{"compound": "rhombohedral Rb2SBr3I3", "space_group": "#160", "system": "under +4.5% shear between [0001] and [1-100]", "method": "DFT-PBEsol", "strain energy [meV atom⁻¹]": 1.328, "τ [GPa]": 0.303}
{"compound": "kesterite-type Cu2ZnSnSe4", "system": "+2% [110] uniaxial strain", "method": "PET-OMAD-S (machine-learned potential)", "strain energy [meV atom⁻¹]": 1.782, "uniaxial stress (tension positive) [GPa]": 1.266}
{"compound": "trigonal MgZnSSe", "space_group": "#156", "system": "ε = +1.6% along [0001], all other strain components zero", "method": "DFT-PBEsol", "strain energy [meV atom⁻¹]": 1.744, "uniaxial stress (tension positive) [GPa]": 1.670}
{"compound": "tetragonal YBi2O4Cl", "space_group": "#123", "system": "ε = +2.25% along [001], all other strain components zero", "method": "PET-MAD-S 1.6 (machine-learned potential)", "strain energy [meV atom⁻¹]": 2.181, "uniaxial stress (tension positive) [GPa]": 1.815}